{"formula": "orthorhombic Cu1 In1 S4 Sb1", "sg": "Imma, no. 74", "xc": "r2SCAN+D3(BJ)", "formation energy [eV/atom]": -0.52}
{"formula": "tetragonal Ca2 Pt3 Rh1 Sn4", "sg": "P-4m2, no. 115", "case": "neutral V_Pt defect (4-fold site), 30-atom simulation cell", "xc": "GGA-PBEsol", "density of states within about 0.4 eV of the Fermi level [states/eV per atom]": 0.468}